Computed values

crystal  space group  case  method  remark  result
orthorhombic silver(II) fluoride  -  -  r2SCAN meta-GGA  -  rms displacement at 298 K (Ag, a) 0.101 Å; rms displacement at 298 K (Ag, b) 0.095 Å; rms displacement at 298 K (Ag, c) 0.117 Å; rms displacement at 298 K (F, a) 0.136 Å; rms displacement at 298 K (F, b) 0.133 Å; rms displacement at 298 K (F, c) 0.146 Å
RhPdCo2O6  R3  -  r2SCAN+U and HSE06  -  electronic permittivity 10.7; ionic permittivity 2.92; refractive index 3.27; birefringence 0.227; reflectance below the gap 0.282; electronic polarisability 18.2 Å³ per formula unit
CdI2-type zirconium ditelluride  -  electron carriers  r2SCAN + spin-orbit coupling  The undoped crystal's own electrons and holes change the coefficient by 10 μV/K or more up to 10²¹ per cm³ at 300 K, up to 10²¹ at 600 K and up to 10²¹ at 900 K, and the second set's often at heavier doping and lower temperature too. Those values hang on the overlap, and on giving electrons and holes the same relaxation time. r2SCAN can close a real gap. HSE06 gives these bands no gap  highest power factor over relaxation time (300 K) 6.3 ×10¹⁰ W/(m K² s); highest power factor over relaxation time (600 K) 17 ×10¹⁰ W/(m K² s); highest power factor over relaxation time (900 K) 27 ×10¹⁰ W/(m K² s)
AgPSe  Pnma  -  r2SCAN meta-GGA  has imaginary modes  most imaginary phonon frequency -55 cm-1